Calculated properties

Compound	Space group	System	Method	Surface energy γ [J m-2]
GdLu3O6	Ia-3	(100) surface	r2SCAN meta-GGA	2.47
Ti2FeCo5	P4/mmm	(001) surface	r2SCAN meta-GGA	2.51